According to HSE, the neutral Mn_i defect in Al2Au4Mn in I4/mmm, No. 139 (28-atom supercell) has a density of states within about 0.4 eV of the Fermi level of 0.272 states/eV per atom, a spin polarisation near the Fermi level of -3.72 %, a net spin moment of the cell of 4.67 μB and a largest spin moment on one atom of 4.491 μB.